Computed values

| compound | space group | method | remark | formation energy referenced to the P2/m phases of Ti3Nb2Ru5 and Ti3Ta2Ru5 [meV atom⁻¹] |
|---|---|---|---|---|
| Ru5NbTaTi3 | Pm, No. 6 | rSCAN | doubtful: it includes the strain energy of another functional's geometry | 0.045 |